{"formula": "2H-NbSe2", "xc": "vdW-DF3-opt1", "DOS within ~0.2 eV of E_F [states/eV per atom]": 0.962}
{"formula": "CaS2C2O6F6", "sg": "R-3", "xc": "SOGGA", "remark": "doubtful", "hole effective mass m_h* harmonically averaged over directions [m_0]": 5.261}
{"formula": "Y3Ni3Cd2N2", "sg": "No. 166", "xc": "PBEsol", "remark": "without LO-TO splitting", "highest-frequency Γ mode without LO–TO splitting [cm^-1]": 545}
{"formula": "Zr3W2", "sg": "No. 139", "xc": "rMS-RPBEl", "V/N [Å3/atom]": 20}
{"formula": "Fe5Sn", "sg": "No. 123", "xc": "PBEsol", "min. optical phonon freq. at Γ (imag. as negative) [cm^-1]": 120.1}
{"formula": "Ru3Ge4", "sg": "C2/m", "xc": "r²SCAN", "V/N [Å3/atom]": 16}
{"formula": "TiPd2NiGe2", "sg": "P-4m2", "xc": "PBEsol", "V/N [Å3/atom]": 15}
{"formula": "V5Ge3", "sg": "No. 193", "xc": "BEEF-vdW", "magnetic moment per atom [Bohr magnetons per atom]": 0.1}
{"formula": "V3Re2Al", "sg": "No. 123", "xc": "PBEsol", "magnetic moment per atom [Bohr magnetons per atom]": 0.2}
{"formula": "ZrTaVMoS8", "sg": "Pmm2", "xc": "r2SCAN+D3(BJ)", "remark": "doubtful", "DOS within ~0.4 eV of E_F [states/eV per atom]": 0.393, "maximum site-projected spin moment [μB]": 0.991}
{"formula": "TaAs", "sg": "No. 225", "xc": "PBEsol", "compression modulus [GPa]": 170}
{"formula": "CsRb2CdF5", "sg": "Immm", "case": "-2.25% biaxial strain in the (100) plane, other dimensions held", "xc": "HSE06", "mean nearest-neighbor separation [Å]": 2.439, "shortest Rb–neighbor distance in the first coordination shell [Å]": 2.679, "longest Rb–X distance (X = first-shell neighbor) [Å]": 2.924}